1. SSeZr [P3m1]: r2SCAN+rVV10 mass density 4.62 g/cm^3, decomposition energy (negative if stable) 0 meV per atom, energy of cohesion 5.60 eV per atom
2. Th5Sn3 [P63/mcm]: r²SCAN mass density 10.06 g/cm^3, decomposition energy (negative if stable) 10 meV per atom, energy of cohesion 5.49 eV per atom, DOS at EF 0.55 per eV per atom
3. Gd-Co-Ni compound Gd2Co6Ni11 [R-3m]: PBE mass density 9.01 g/cm^3, decomposition energy (negative if stable) 57 meV per atom, energy of cohesion 4.88 eV per atom, DOS at EF 0.95 per eV per atom
4. Er3LaN2O3 [Cmcm]: PBE mass density 8.99 g/cm^3
5. GaMo4Se8 [F-43m]: r²SCAN mass density 6.69 g/cm^3, decomposition energy (negative if stable) 13 meV per atom, energy of cohesion 4.21 eV per atom
6. thorium copper phosphide (ThCu2P2) [Pnma]: r²SCAN mass density 8.18 g/cm^3, energy of cohesion 5.00 eV per atom, DOS at EF 0.092 per eV per atom
7. HgZn2F6 [Pnnm]: r²SCAN mass density 6.28 g/cm^3, decomposition energy (negative if stable) 43 meV per atom, energy of cohesion 3.19 eV per atom
8. MgTa2Si2 [P4/mbm]: r²SCAN mass density 9.30 g/cm^3, energy of cohesion 5.72 eV per atom, DOS at EF 0.49 per eV per atom
9. Lu-Mg-Pt compound LuMgPt [Pnma]: r²SCAN mass density 10.79 g/cm^3, decomposition energy (negative if stable) -89 meV per atom, energy of cohesion 4.93 eV per atom, DOS at EF 0.40 per eV per atom
10. neptunium selenide (NpSe3) [P21/m]: r²SCAN mass density 6.95 g/cm^3, decomposition energy (negative if stable) -20 meV per atom, energy of cohesion 4.27 eV per atom, DOS at EF 0.10 per eV per atom
11. Gd-Mg-Zn compound Gd8MgZn [P4/mmm]: PBE mass density 7.44 g/cm^3, decomposition energy (negative if stable) 15 meV per atom, energy of cohesion 3.28 eV per atom, DOS at EF 1.30 per eV per atom
12. SrFe2S4 [I4/m]: r²SCAN mass density 3.48 g/cm^3, energy of cohesion 4.35 eV per atom